Computed values

When Cr2ZrS4 (C2/m, No. 12) (collinear AFM, moments changing sign from one (010) plane to the next) is calculated with vdW-DF2, the average DOS within approximately ±0.4 eV of the Fermi level is 0.649 states/eV per atom and the largest on-site spin moment is 2.918 Bohr magnetons.
We ran WC on USn3 (P4/mmm) and found that its average DOS within approximately ±0.4 eV of the Fermi level is 1.595 states/eV per atom and its largest on-site spin moment is 1.852 Bohr magnetons.
We ran r2SCAN+D3(BJ) on CdGeTeO6 (P-31m, No. 162) ((0001) in-plane biaxial strain of -1.5%, no out-of-plane cell relaxation) and found that its average DOS within approximately ±0.4 eV of the Fermi level is 0.520 states/eV per atom, its energy difference ΔE with respect to the unstrained lattice is 7.431 meV per atom and its average in-plane normal stress (+ tensile, − compressive) is -6.236 GPa.
When InGaAlTe4 (P-4, No. 81) (P-4 atomic arrangement with 67% mixed pairs) is calculated with vdW-DF2, the average DOS within approximately ±0.4 eV of the Fermi level is 0.318 states/eV per atom.
We ran SCAN on Sn9Si7 (P3m1, No. 156) (under 2 GPa) and found that its average DOS within approximately ±0.4 eV of the Fermi level is 0.162 states/eV per atom.
We ran HSE06 on Nb6Pt7 (R-3m, No. 166) and found that its average DOS within approximately ±0.4 eV of the Fermi level is 0.676 states/eV per atom.
We ran MS0 on Zr4Ag3Au5 (I4mm, No. 107) and found that its average DOS within approximately ±0.4 eV of the Fermi level is 0.404 states/eV per atom.
We ran HSE06 on Mg2Ni10As3P (C2, No. 5) (+1.5% equibiaxial strain in (010)) and found that its average DOS within approximately ±0.4 eV of the Fermi level is 0.390 states/eV per atom, its energy difference ΔE with respect to the unstrained lattice is 3.327 meV per atom and its average in-plane normal stress (+ tensile, − compressive) is 2.692 GPa.
When Pt7Ni4 (P-1) (+2% biaxial strain in the (010) plane, other dimensions held) is calculated with r2SCAN, the average DOS within approximately ±0.4 eV of the Fermi level is 1.012 states/eV per atom, the electron spin polarization in an energy window around EF is -48.02 % and the largest on-site spin moment is 1.037 Bohr magnetons.
We ran BEEF-vdW on Ni2AlIn (Pmma, No. 51) (+3.6% [010]/[100] shear strain) and found that its average DOS within approximately ±0.4 eV of the Fermi level is 0.472 states/eV per atom.
When Fe2CoMn3 (P2/m, No. 10) ((010) in-plane biaxial strain of -1.5%, no out-of-plane cell relaxation) is calculated with optB86b-vdW, the average DOS within approximately ±0.4 eV of the Fermi level is 1.285 states/eV per atom and the largest on-site spin moment is 1.026 Bohr magnetons.
We ran HSE06 on TaGe2 (Pnma, No. 62) (+1.5% strain along [100], no Poisson relaxation) and found that its average DOS within approximately ±0.4 eV of the Fermi level is 0.367 states/eV per atom.
We ran PBEsol on BeAg2PbTe4 (Ama2, No. 40) and found that its average DOS within approximately ±0.4 eV of the Fermi level is 0.434 states/eV per atom.
We ran PBEsol on TaPt6Pb (Amm2, No. 38) (-0.5% equibiaxial strain in (100)) and found that its average DOS within approximately ±0.4 eV of the Fermi level is 0.524 states/eV per atom, its energy difference ΔE with respect to the unstrained lattice is 0.677 meV per atom and its average in-plane normal stress (+ tensile, − compressive) is -1.336 GPa.
When Co12Ag3Pd (P-6m2) is calculated with TASK, the average DOS within approximately ±0.4 eV of the Fermi level is 0.816 states/eV per atom, the electron spin polarization in an energy window around EF is -68.86 % and the largest on-site spin moment is 1.923 Bohr magnetons.
When TiFeN (P4/nmm) (spins parallel) is calculated with AM05, the average DOS within approximately ±0.4 eV of the Fermi level is 0.655 states/eV per atom, the electron spin polarization in an energy window around EF is 3.11 % and the largest on-site spin moment is 2.048 Bohr magnetons.
When Pt5Ni7 (Pmmm, No. 47) is calculated with r2SCAN, the average DOS within approximately ±0.4 eV of the Fermi level is 1.084 states/eV per atom, the electron spin polarization in an energy window around EF is -64.37 % and the largest on-site spin moment is 0.958 Bohr magnetons.
We ran r2SCAN on Zr3Ni4Si3Ge (Imm2, No. 44) and found that its average DOS within approximately ±0.4 eV of the Fermi level is 0.376 states/eV per atom.
When Ta4Co7Ag (R-3m, No. 166) (uniaxial strain ε = -3% along [1-100]) is calculated with HSE06, the average DOS within approximately ±0.4 eV of the Fermi level is 0.523 states/eV per atom, the electron spin polarization in an energy window around EF is 12.89 % and the largest on-site spin moment is 2.098 Bohr magnetons.
We ran rev-vdW-DF2 on WSn3S4Te4 (P-6m2, No. 187) (in the WMo3S4Te4 lattice) and found that its average DOS within approximately ±0.4 eV of the Fermi level is 0.449 states/eV per atom.
We ran r2SCAN on Co10FeCu (Cm, No. 8) and found that its average DOS within approximately ±0.4 eV of the Fermi level is 0.794 states/eV per atom, its electron spin polarization in an energy window around EF is -68.74 % and its largest on-site spin moment is 2.834 Bohr magnetons.
We ran HISS on Ti3TaMn4 (Fmmm) and found that its average DOS within approximately ±0.4 eV of the Fermi level is 0.867 states/eV per atom.
When LaFe4Al8 (I4/mmm, No. 139) (-2.25% equibiaxial strain in (001)) is calculated with r2SCAN+rVV10, the average DOS within approximately ±0.4 eV of the Fermi level is 0.505 states/eV per atom, the electron spin polarization in an energy window around EF is -41.85 % and the largest on-site spin moment is 1.938 Bohr magnetons.
When Rh6PdCu (C2/m, No. 12) is calculated with r2SCAN+SOC, the average DOS within approximately ±0.4 eV of the Fermi level is 1.291 states/eV per atom.